First-principles data

Calculations on Sb on N's site in wurtzite AlN in P63mc (charge +1, spin 1/2, about C3v symmetry, nucleus: Al with 4 N at 1.85 to 1.95 Å and 1 Al at 2.61 Å, 4.73 Å from the atom with the most spin, mean of 3 alike) with PBEsol on HSE06 geometries (remark: the sign means little, as η is near 1) yield a quadrupole coupling eQVzz/h of ²⁷Al of -7.03 MHz.

With DD-PBE0 on HSE06 geometries, we obtain for C on O's site next to Zn on Al's site in alpha-Al2O3 in R-3c (charge -1, spin 1, about C1 symmetry, nucleus: Al with 5 O at 1.87 to 2.01 Å and 1 C at 1.91 Å, 1.91 Å from the atom with the most spin) a quadrupole coupling eQVzz/h of ²⁷Al of -13.7 MHz and a net spin on the atom (in its Voronoi cell) of 0.012 electrons.